When Co substituting for Si at the asymmetric 61.9° grain boundary (1 -5 5)/(-7 -1 1) (Σ17) in fluorite CoSi2 (lowest-energy configuration found, 1.98 antisites/nm²) is calculated with PBEsol (remark: not checked against measurements; may depend on the cell's size), the average segregation energy per antisite atom relative to a substitutional site in bulk CoSi$_2$ (negative if bound) is -1.88 eV.
We ran r²SCAN on S substituting for Co at the coincidence interface of Si-terminated CoSi2(111) with Ta-terminated WC-type TaN(0001) (most compressed Co site, solute density 1/0.86 nm⁻², coincidence cell 7:12, twist 10.9°, ε(TaN) = -2.2%, -2.2%) (remark: not checked against measurements; an idealized interface, with no sites tried inside the TaN) and found that its solute binding energy relative to a substitutional site in bulk CoSi$_2$, negative if bound is 0.65 eV.
When substitutional B on the Si site at the Si-terminated CoSi$_2$(111)/β-Si$_3$N$_4$(0001) coincidence interface (solute at the most open of the Si sites, 0.49 nm² of interface per solute, matching 4:1 surface unit cells, rotated 0°, Si$_3$N$_4$ at -1.2% and -1.2% strain) is calculated with r²SCAN (remark: not checked against measurements; an idealized interface, with no sites tried inside the Si3N4), the solute binding energy relative to a substitutional site in bulk CoSi$_2$, negative if bound is -0.16 eV.
We ran PBEsol on Co substituting for Si at the coincidence interface of Si-terminated CoSi2(111) with N-terminated wurtzite AlN(000-1) (one antisite atom per 1.10 nm², matched at 9:13 surface cells, rotated by 13.9°, AlN strained by 0.7% and 0.7%) (remark: not checked against measurements; an idealized interface, with no sites tried inside the AlN; the antisite atom relaxes over 1 Å off that site) and found that its lowest segregation energy, referenced to a substitutional site in bulk CoSi$_2$ (negative values favour segregation) is -0.69 eV.
We ran r²SCAN on substitutional P on the Si site at the Si-terminated CoSi$_2$(111)/Ru(0001) coincidence interface (substitutional Si site, distance to interface 2.5 Å, area per solute atom 0.86 nm², surface unit cell ratio 7:13, rotation angle 5.2°, Ru strain 2% and 2%) (remark: not checked against measurements; an idealized interface, with no sites tried inside the Ru) and found that its solute binding energy relative to a substitutional site in bulk CoSi$_2$, negative if bound is 0.11 eV.